Simulation summary

At the DFT (r2SCAN) level, RbTcO3 (P-1) shows a mean atomic volume of 19.1 Å^3/atom.
According to DFT (r2SCAN), Y2Ni2Pt5Zn (P4/mbm, #127) has a mean atomic volume of 16.3 Å^3/atom.
At the DFT (r2SCAN) level, MnPd7Ge2 (I4/mmm) shows a mean atomic volume of 15.8 Å^3/atom.
At the r2SCAN+U level, Ba2PuO2(AsO4)2 (C2/m, #12) shows a mean atomic volume of 16.7 Å^3/atom.
At the DFT (r2SCAN) level, La12Al7Si (I4/mcm, #140) shows a mean atomic volume of 30.5 Å^3/atom.
At the DFT (r2SCAN) level, Ni3AuN (Pm-3m, #221) shows a mean atomic volume of 11.0 Å^3/atom.
At the DFT (r2SCAN) level, BaCu2Sb2 (I4/mmm, #139) shows a mean atomic volume of 23.8 Å^3/atom.
At the DFT (r2SCAN) level, Y2Pd3AlGe4 (P-4m2) shows a mean atomic volume of 18.2 Å^3/atom.